{"formula": "PuAl3", "sg": "Pm-3m", "case": "+1.5% biaxial strain in the (001) plane", "xc": "MACE-MPA-0 (machine-learned potential)", "E_strain [meV/atom]": 4.180, "mean biaxial stress (tension positive) [GPa]": 2.219}
{"formula": "Ba3NbFe2S9", "sg": "P-3m1", "case": "at 1 GPa", "xc": "PBEsol", "magnetization M [Bohr magnetons per atom]": 0.44}
{"formula": "Cr6GaP", "sg": "Pm-3", "xc": "MS1", "calculated band gap [eV]": 0.00}
{"formula": "tetragonal CaRhCoP2", "sg": "I-4m2, tetragonal", "case": "ε_biax = +0.75% in the (100) plane", "xc": "PBEsol+DMFT", "largest long-lived d-shell local moment in the paramagnetic state [Bohr magnetons]": 0.389, "maximum instantaneous local moment of a d shell [Bohr magnetons]": 1.412, "quasiparticle mass renormalization": 1.492}